Simulation summary

GaTi3N2 [P63/mmc, hexagonal] by r2SCAN → shear modulus 128 GPa, E 315 GPa
RuSi2 [Cmce, orthorhombic] by r2SCAN → shear modulus 123 GPa, E 306 GPa
LaTiN2 [Pmmn, orthorhombic] by r2SCAN → shear modulus 86 GPa, E 221 GPa
SrAs2O6 [P-31m, trigonal] by r2SCAN → shear modulus 66 GPa, E 168 GPa
1T'-TaTe2 [C2/m] by r²SCAN+rVV10 → shear modulus 26 GPa, E 65 GPa
Zr2Fe3Ga [P63/mmc, hexagonal] by r2SCAN → shear modulus 76 GPa, E 192 GPa
FeAlSi [I4mm] by r2SCAN → shear modulus 105 GPa, E 259 GPa
MgHgSn2P4 [I-4] by r2SCAN → shear modulus 31 GPa, E 79 GPa
strontium zinc oxide [P3121, trigonal] by r2SCAN → shear modulus 33 GPa, E 89 GPa
TbCr2Si2C [P4/mmm, tetragonal] by r2SCAN → shear modulus 107 GPa, E 261 GPa
ordered Ba0.5Ca0.5I2 [P2/c, monoclinic] by r²SCAN+rVV10 → shear modulus 9 GPa, E 23 GPa
CrB-type scandium monosilicide by r2SCAN → shear modulus 76 GPa, E 184 GPa
Zr2Se [P63/mmc, hexagonal] by r2SCAN → shear modulus 56 GPa, E 144 GPa
Y3Rh2Si3 [Cmcm, orthorhombic] by r2SCAN → shear modulus 69 GPa, E 172 GPa
Ca6In2O [Fm-3m, cubic] by r2SCAN → shear modulus 14 GPa, E 37 GPa
V4C3 [Cmmm] by r2SCAN → shear modulus 168 GPa, E 414 GPa
SrPtGa [P213, cubic] by r2SCAN → shear modulus 12 GPa, E 34 GPa
PrRh2Si2 [I4/mmm, tetragonal] by r2SCAN → shear modulus 89 GPa, E 222 GPa
BaZnOS [Cmcm] by r2SCAN → shear modulus 39 GPa, E 99 GPa
ordered Hf0.5Ti0.5C [R-3m, rhombohedral] by r2SCAN → shear modulus 189 GPa, E 453 GPa
Ca2CuAl4Ge2 [I4/mmm] by r2SCAN → shear modulus 44 GPa, E 109 GPa
Hf2ZnN [P63/mmc, hexagonal] by r2SCAN → shear modulus 95 GPa, E 236 GPa
fergusonite yttrium niobate by r2SCAN → shear modulus 63 GPa, E 166 GPa
wurtsalt ZnZrN2 [P3m1, trigonal] by r2SCAN → shear modulus 89 GPa, E 231 GPa